{"compound": "Sr2AlVO6", "space_group": "Fm-3m", "method": "DFT (PBEsol)", "remark": "doubtful", "hole mass (harmonic mean over directions) [m_e]": 1.068}
{"compound": "rhombohedral Pb₇S₅Se₂", "space_group": "R-3m", "method": "DFT (r2SCAN)", "remark": "doubtful", "hole mass (harmonic mean over directions) [m_e]": 0.147}
{"compound": "tetragonal Cr₇Mo", "space_group": "I4/mmm", "method": "DFT (PBEsol)", "volume [Å³/atom]": 12}
{"compound": "β-MoGe₂", "method": "HISS", "density of states within about 0.2 eV of the Fermi level [states/eV per atom]": 0.052}
{"compound": "rhombohedral In₂CO", "space_group": "R-3m", "method": "DFT (LDA)", "density of states within about 0.2 eV of the Fermi level [states/eV per atom]": 0.140}
{"compound": "tetragonal In₂Ba₃O₅Se", "space_group": "P4/mmm", "method": "hybrid DFT (HSE06)", "computed smallest direct gap [eV]": 1.442}
{"compound": "tetragonal Pd₄Ti", "space_group": "I4/m", "method": "PET-MAD-S 1.6 (machine-learned potential)", "lowest optical phonon at the zone centre (negative if imaginary) [cm⁻¹]": 115.9}
{"compound": "rhombohedral Bi", "system": "biaxially strained by -1.6% in the (11-20) plane", "method": "DFT (LDA)", "lowest optical phonon at the zone centre (negative if imaginary) [cm⁻¹]": 55.74}
{"compound": "In2Al2AsSb3", "space_group": "Pmm2", "method": "PET-OMat-S (machine-learned potential)", "lowest optical phonon at the zone centre (negative if imaginary) [cm⁻¹]": 40.85, "mean lattice thermal conductivity at 300 K [W/(m K)]": 11.02, "mean lattice thermal conductivity at 300 K with a single isotope of each element [W/(m K)]": 11.09}
{"compound": "tetragonal Ni₂PtMo", "space_group": "I4/mmm", "method": "DFT (PBEsol)", "resistivity times mean free path, ρλ (in the basal plane) [10⁻¹⁶ Ω m²]": 6.435, "resistivity times mean free path, ρλ (along c) [10⁻¹⁶ Ω m²]": 23.85, "Poisson's ratio (Hill average)": 0.327, "longitudinal speed of sound in a polycrystal [km/s]": 5.551, "transverse speed of sound in a polycrystal [km/s]": 2.812, "elastic Debye temperature [K]": 402.3}
{"compound": "trigonal SnGe₇C₄", "space_group": "P3m1", "system": "+1% [11-20] uniaxial strain", "method": "hybrid DFT (HSE06)", "density of states within about 0.4 eV of the Fermi level [states/eV per atom]": 0.111, "energy relative to the unstrained cell [meV/atom]": 0.850, "uniaxial stress, positive in tension [GPa]": 1.681}
{"compound": "monoclinic MgSr₅O₆", "space_group": "C2/m", "method": "r2SCAN+D3(BJ)-ATM", "remark": "without LO-TO splitting", "highest zone-center phonon frequency [cm-1]": 469}
{"compound": "orthorhombic CuNiY₂", "space_group": "Amm2", "method": "hybrid DFT (HSE06)", "formation energy [eV/atom]": -0.3}
{"compound": "tetragonal AgMgRbTe₂", "space_group": "I-4m2", "system": "+1% [001] uniaxial strain", "method": "DFT (PBEsol)", "remark": "doubtful: two programs disagree under PBEsol", "birefringence (extraordinary less ordinary index)": -0.137}
{"compound": "tetragonal Pd₄GeSi", "space_group": "P4mm", "method": "DFT (r2SCAN)", "phonon-limited resistivity at 300 K [μΩ cm]": 27}
{"compound": "InGa2BSb4", "space_group": "Pm", "method": "DFT (PBEsol)", "transverse speed of sound in a polycrystal [km/s]": 2.280, "elastic Debye temperature [K]": 251.6}
{"compound": "tetragonal Al₄PBiSb₂", "space_group": "P-4m2", "method": "r2SCAN0", "volume [Å³/atom]": 27}
{"compound": "BeCd3S4", "space_group": "I-42m", "method": "vdW-DF3-opt1", "computed band gap [eV]": 1.5}
{"compound": "AlB2-type YSi₂", "system": "shear strain of +1.2% between the [0001] and [1-100] directions", "method": "DFT (r2SCAN)", "density of states within about 0.2 eV of the Fermi level [states/eV per atom]": 0.553, "mean Fermi velocity [10⁵ m/s]": 7.390, "energy relative to the unstrained cell [meV/atom]": 0.432, "shear stress [GPa]": 0.597}
{"compound": "rhombohedral Bi₂Te₃", "system": "-1.2% [1-100] uniaxial strain", "method": "r2SCAN+D3(BJ)", "energy relative to the unstrained cell [meV/atom]": 0.803, "uniaxial stress, positive in tension [GPa]": -0.610}
{"compound": "rhombohedral Ga₄HgP₄Se", "space_group": "R3m", "system": "keeping the HgGa₄As₄Se lattice", "method": "HSEsol+SOC", "computed band gap [eV]": 0.8}
{"compound": "tetragonal Ir₂NbAlCa", "space_group": "I-4m2", "method": "DFT (LDA)", "density of states within about 0.2 eV of the Fermi level [states/eV per atom]": 0.821}
{"compound": "rhombohedral Ga₂Zn₂Al₂Sr", "space_group": "R-3m", "method": "PET-OMat-S (machine-learned potential)", "volume [Å³/atom]": 21}
{"compound": "TaNb2Co2Mo", "space_group": "Cmmm", "method": "DFT (PBEsol)", "lowest optical phonon at the zone centre (negative if imaginary) [cm⁻¹]": 66.38}
{"compound": "tetragonal ZrGeO₄", "space_group": "I4₁/a", "system": "under 15 GPa pressure", "method": "LAK", "computed smallest direct gap [eV]": 5.241}
{"compound": "trigonal Se", "space_group": "P3₁21", "system": "-0.75% [1-100] uniaxial strain", "method": "HSE06+D3", "lattice constant a [Å]": 4.551, "lattice constant c [Å]": 4.904, "density [g/cm³]": 4.449, "mean distance to the nearest neighbour [Å]": 2.349, "shortest distance from Se to its first shell of neighbours [Å]": 2.349, "longest distance from Se to its first shell of neighbours [Å]": 2.350, "experiment": "unstrained Se (P3121): a = 4.36, c = 4.95 Å (298 K, crystalline); unstrained Se (metallic, P3121): density = 4.79 g/cm³ (298 K)"}
{"compound": "rhombohedral CuMg₃Ca₂", "space_group": "R-3m", "method": "DFT (PBEsol)", "formation energy [eV/atom]": -0.1}
{"compound": "cubic Ru₄NiCo₃", "space_group": "Im-3m", "method": "DFT (PBEsol)", "remark": "without LO-TO splitting", "highest zone-center phonon frequency [cm-1]": 271}
{"compound": "orthorhombic Al₂InP₂Sb", "space_group": "Imm2", "method": "DFT (PBEsol)", "transverse speed of sound in a polycrystal [km/s]": 2.933, "elastic Debye temperature [K]": 335.2}
{"compound": "orthorhombic Al₂ZnCu₅", "space_group": "Cmmm", "method": "DFT (r2SCAN)", "formation energy [eV/atom]": -0.2}
{"compound": "rhombohedral Al₂PSb", "space_group": "R3m", "system": "biaxially strained by -1.5% in the (10-10) plane", "method": "MS1", "energy relative to the unstrained cell [meV/atom]": 5.215, "mean in-plane stress, positive in tension [GPa]": -2.239}
{"compound": "rhombohedral InScNa₂Cl₆", "space_group": "R3", "method": "DFT (r2SCAN)", "volume [Å³/atom]": 27}